TaW6 (Fmmm), -1% biaxial strain in the (010) plane by PBE -> D(E) averaged from about 0.2 eV below to about 0.2 eV above E_F 0.395 states/eV per atom, energy relative to the unstrained structure 5.742 meV per atom, average of the two in-plane principal stresses (tension taken as positive) -5.273 GPa
α-Ti, +1.5% uniaxial strain along [11-20] by PBE -> D(E) averaged from about 0.2 eV below to about 0.2 eV above E_F 1.059 states/eV per atom, average v_F 2.777 10⁵ m/s